DFT results

Ir in Fm-3m, randomly distributed substitutional Sn on Ir sites, concentration of 5.8 per 100 host sites / DFT (PBEsol) / typical distance from Sn to the nearest Sn 3.52 Å / typical distance from Sn to the nearest Ir 2.71 Å / typical distance from Ir to the nearest Ir 2.68 Å